Simulation summary

HSE06 gives the neutral In vacancy (VIn) (site 2 of 5) in In₅N₂P₃ (Cm) (30-atom supercell) a calculated widest gap near the Fermi level of 0.200 eV and a calculated gap between filled and empty levels of 0.000 eV.

PBEsol gives I incorporated on the Te sublattice (ITe) in SrPdTe (P6₃/mmc) (sublattice concentration 1/18) (remark: doubtful) a substitution energy of 1.2 eV.